Calculated properties

Task: estimate the DFT (PBEsol) result for interstitial F at the (101)[010] symmetric tilt grain boundary in θ-CuAl2 (1.08 solute atoms per nm²) (remark: not checked against measurements; a lower structure of the clean boundary exists).
Answer: minimum E_seg with respect to an equivalent bulk CuAl2 site (negative if bound) -0.48 eV